According to HISS, In2Al3P4Sb in P1 has a bulk modulus of 80 GPa.
At the MACE-MPA-0 (machine-learned potential) level, Ag2GeTe2Se in Cmc21 shows a bulk modulus of 35 GPa.
At the PBEsol level, Al6InP6As in R3m shows a bulk modulus of 81 GPa.
At the PBEsol level, Ca2LaCu in P4mm shows a bulk modulus of 27 GPa.
At the PET-OMat-S (machine-learned potential) level, ordered Hf0.5Ti1.5Pd in P4mm shows a bulk modulus of 132 GPa.
According to PBEsol, PtZrSi in Pnma has a bulk modulus of 200 GPa.
At the PBEsol level, BaYS2F in P4/mmm shows a bulk modulus of 68 GPa.
At the PBEsol level, Sc3AlO in Pm-3m shows a bulk modulus of 111 GPa.